DFT results

* tetragonal YC2 (space group I4/mmm): OFR2 D(E) averaged from about 0.4 eV below to about 0.4 eV above E_F 0.264 states/eV per atom
* cubic ZnIn2 (space group Fm-3m, no. 225), Tl on the In site (Tl_In), 1 in 16: BLYP (remark: doubtful) D(E) averaged from about 0.4 eV below to about 0.4 eV above E_F 0.333 states/eV per atom
* tetragonal La8IrPt5 (space group I-4, no. 82), Hf on the La site (Hf_La) (next to 3 Pt), 12.5% Hf: r2SCAN D(E) averaged from about 0.4 eV below to about 0.4 eV above E_F 0.755 states/eV per atom
* orthorhombic HfWTi2O8 (space group C222, no. 21), neutral O vacancy (V_O) (next to 1 Hf and 2 Ti), 36-atom cell: PBEsol D(E) averaged from about 0.4 eV below to about 0.4 eV above E_F 0.584 states/eV per atom, spin polarization ratio near the Fermi energy 36.48 %, total magnetic moment per cell 3.952 μB, maximum local spin moment 0.374 μB